| formula | system | functional | remark | result |
|---|---|---|---|---|
| amorphous SiO2 with 4.1 OH per nm² | etch step (*O)Si(OH)3 + HCOOH(g) → *OH + Si(OCHO)(OH)3(g) (HCOOH breaking the last Si-O back bond; once the site has reacted with 2 H2O), at the Si that starts bonded to O at 1.61, O at 1.61, O at 1.63 and O at 1.65 Å, whose 1.63 Å bond breaks, 1.45 nm² cell | r2SCAN+rVV10 | one patch of a glass that a learned potential made; one site of one small amorphous model; the surface is metastable, as it has a lower form | Si-O distance at the transition state (a bond that the reaction forms) 1.87 Å; O-H distance at the transition state (a bond that the reaction forms) 1.24 Å; oxygen–hydrogen separation in the transition state for the bond that breaks 1.16 Å; silicon–oxygen separation in the transition state for the bond that breaks 1.80 Å |
| Si(100)(2×1)-H, one H atop each dimer atom | etch step (*Si)2(*SiH)Si(OH) + H2O(g) + H2O(g) → (*Si)2Si(OH)2 + *SiH2 + H2O(g) (H2O breaking the Si-Si dimer bond, with a second H2O as the proton's relay), 1.18 nm² cell | r2SCAN+rVV10 | - | interatomic Si-O distance in the activated complex (bond made by the reaction) 1.78 Å; interatomic O-H distance in the activated complex (bond made by the reaction) 1.34 Å; interatomic Si-H distance in the activated complex (bond made by the reaction) 2.28 Å; O–H distance at the saddle point, shorter of two bonds broken by the reaction 1.00 Å; r‡(O-H), longer of two cleaved bonds 1.10 Å; Si···Si separation in the transition state, a bond that is broken 3.61 Å |
| (0001)-oriented β-Si3N4 covered by NH2 and NH species at respective areal densities of 6.0 and 6.0 per nm² | etch step (*N)2(*NH)SiF + H2O(g) → (*N)2SiF(OH)···*NH2 (H2O adding across the Si-N back bond (to *NH); biaxially strained by -4%), 1.38 nm² cell | r2SCAN+rVV10 | - | Si-O distance at the transition state (a bond that the reaction forms) 1.91 Å; N-H distance at the transition state (a bond that the reaction forms) 1.33 Å; oxygen–hydrogen separation in the transition state for the bond that breaks 1.14 Å; lower bound for the imaginary wavenumber at the transition state 948 cm⁻¹ |
| Si0.5Ge0.5(100) with Si–OH and Ge–H on every dimer, alternating between the two sides of the row | etch step (*Ge)(*GeH)(*Si)Si(OH) + H2O(g) → (*Ge)(*Si)Si(OH)2 + *GeH2 (H2O breaking the Si-Ge dimer bond), at the Si that starts bonded to O at 1.66, Si at 2.36, Ge at 2.40 and Ge at 2.46 Å, whose 2.46 Å bond breaks, 1.22 nm² cell | r2SCAN+rVV10 | one random arrangement of the alloy | Si-O distance at the transition state (a bond that the reaction forms) 1.88 Å; Ge-H distance at the transition state (a bond that the reaction forms) 2.35 Å; oxygen–hydrogen separation in the transition state for the bond that breaks 0.99 Å; silicon–germanium separation in the transition state for the bond that breaks 3.10 Å |